Computed values

## AB-type thermal ALD of NiSi on the Ni/Si-terminated (111) face of NiSi (A = CpNi(allyl), B = Si3H8), doses: 10 Pa for 2 s then 100 Pa for 10 s, with 5 s purges
a mean-field microkinetic model on RPBE//rev-vdW-DF2 (worse than guessing on published processes) results
remark: this model missed its lab check; the model has no sink for the precursor's carbon, so any that stays limits growth; no growth of NiSi, with solid C favoured; that may be false, as this functional puts deposition too far uphill
net per-cycle Ni growth at 400 °C: 0.00 atoms/nm²
net per-cycle Si growth at 400 °C: 0.00 atoms/nm²